First-principles data

At the DFT-r2SCAN level, TbAuGa [P6$_{3}$/mmc] shows a formation energy per atom of -0.89 eV/atom.